Computed values

PbCdSSe (space group P4/mmm)
functional: PET-OMat-S (machine-learned potential)
bulk modulus K: 52 GPa

K3GaSe3 (space group P21/c), -1.5% equibiaxial strain in (010)
functional: HSE06@PBE
calculated smallest direct gap: 3.084 eV